## Hg3La2Pt3 [No. 38], (001) plane strained biaxially by -0.8%
DFT-LDA results
D(E) averaged from about 0.2 eV below to about 0.2 eV above E_F: 0.506 states/eV per atom

## ordered MnAl1.5Ga1.5 [No. 10]
HISS results
D(E) averaged from about 0.2 eV below to about 0.2 eV above E_F: 0.320 states/eV per atom
electron spin polarization in an energy window around E_F: -18.55 %
maximum site-projected spin moment: 3.862 Bohr magnetons

## Pt3Rh2Zn3 [No. 21]
GGA-PBEsol results
D(E) averaged from about 0.2 eV below to about 0.2 eV above E_F: 0.847 states/eV per atom
Hill shear modulus: 62.32 GPa
Hill-averaged Young's modulus: 170.6 GPa
VRH Poisson's ratio: 0.369
polycrystalline longitudinal elastic wave velocity v_l: 4.533 km/s
aggregate shear-wave velocity V_S: 2.065 km/s

## CuNi2Ti3 [No. 164]
r2SCAN+rVV10 results
D(E) averaged from about 0.2 eV below to about 0.2 eV above E_F: 1.176 states/eV per atom

## AuNi4Ti [No. 216]
OFR2 results
D(E) averaged from about 0.2 eV below to about 0.2 eV above E_F: 0.635 states/eV per atom

## BCSc6 [No. 10], (001) plane strained biaxially by +1.6%
WC results
D(E) averaged from about 0.2 eV below to about 0.2 eV above E_F: 1.271 states/eV per atom

## Ba2Ni3Pt [No. 166], -2% uniaxial deformation along [0001]
HSE results
D(E) averaged from about 0.2 eV below to about 0.2 eV above E_F: 0.131 states/eV per atom
strain energy E_s: 2.090 meV atom⁻¹
tension-positive uniaxial stress: -1.819 GPa

## FeLaSi [No. 129], (100) plane strained biaxially by +1.5%
optB88-vdW results
D(E) averaged from about 0.2 eV below to about 0.2 eV above E_F: 0.962 states/eV per atom
strain energy E_s: 3.903 meV atom⁻¹
average of the two in-plane principal stresses (tension taken as positive): 2.018 GPa

## Cd2Pb2SeTe3 [No. 139], at the lattice parameters of Sn2Cd2SeTe3
r²SCAN results
D(E) averaged from about 0.2 eV below to about 0.2 eV above E_F: 0.207 states/eV per atom

## CMn8 [No. 225]
r²SCAN results
remark: doubtful
D(E) averaged from about 0.2 eV below to about 0.2 eV above E_F: 0.714 states/eV per atom
electron spin polarization in an energy window around E_F: -56.79 %
elastic stiffness c11: 27.31 GPa
elastic stiffness c12: 117.7 GPa
elastic stiffness c44: 89.23 GPa
maximum site-projected spin moment: 4.165 Bohr magnetons

## AgCo4Ir [No. 156]
TPSS results
D(E) averaged from about 0.2 eV below to about 0.2 eV above E_F: 0.792 states/eV per atom
electron spin polarization in an energy window around E_F: -31.80 %
maximum site-projected spin moment: 1.751 Bohr magnetons

## Co3Ti [No. 139]
r2SCAN+SOC results
remark: doubtful
D(E) averaged from about 0.2 eV below to about 0.2 eV above E_F: 0.837 states/eV per atom
maximum site-projected spin moment: 1.562 Bohr magnetons
highest atom-resolved orbital moment m_L in absolute value: 0.065 Bohr magnetons

## A15 AuV3, (111) plane strained biaxially by -0.75%
r²SCAN results
D(E) averaged from about 0.2 eV below to about 0.2 eV above E_F: 1.588 states/eV per atom
strain energy E_s: 1.301 meV atom⁻¹
average of the two in-plane principal stresses (tension taken as positive): -1.880 GPa

## IrSi (iridium monosilicide) [No. 14], (001) plane strained biaxially by -1.2%
r²SCAN results
D(E) averaged from about 0.2 eV below to about 0.2 eV above E_F: 0.102 states/eV per atom
strain energy E_s: 5.016 meV atom⁻¹
average of the two in-plane principal stresses (tension taken as positive): -4.881 GPa

## VIr5 [Cmmm]
GGA-PBEsol results
D(E) averaged from about 0.2 eV below to about 0.2 eV above E_F: 0.660 states/eV per atom

## Ir4NiRu [No. 38], at the lattice parameters of RuCo4Ni
r²SCAN results
D(E) averaged from about 0.2 eV below to about 0.2 eV above E_F: 0.937 states/eV per atom